Calculated properties

With rev-vdW-DF2, we obtain for the band of the Ge-Si stretch of SiH3 bonded to Ge (2 modes per cell) at the reacting site after the step Si2H6(g) → SiH3* + SiH3* (at the two atoms of one dimer (bare Ge and bare Ge)) on otherwise H-passivated Si(001)-(2×1) surface (simulation cell of 2.4 nm²) (remark: not checked against measurements; the product may have lower forms) an infrared intensity (per cell, field normal to the surface) of 0.0 km/mol.

Calculations on the band of the symmetric C-H stretch of CH3 bonded to C (one mode per cell) at the reacting site after the step O-H* + Ru(EtCp)(dmpd) → O-Ru(EtCp)* + Hdmpd (dmpd = 2,4-dimethylpentadienyl) on α-cristobalite SiO2(101) with 4.9 single silanols per nm² (1.6 nm² cell) with PBEsol (remark: not checked against measurements; the product may have lower forms; rough, from few k-points) yield an infrared intensity (per cell, summed over both in-plane directions) of 22 km/mol.

Calculations on the band of the antisymmetric deformation of CH3 bonded to O (6 modes per cell) at the reacting site after the step N-H* + Hf(OMe)4 → N-Hf(OMe)3* + MeOH on β-Si3N4(0001) with 6.0 NH2 and 6.0 NH per nm² (1.5 nm² cell) with PBEsol (remark: not checked against measurements; the product may have lower forms) yield an infrared intensity (per cell, field normal to the surface) of 4.7 km/mol.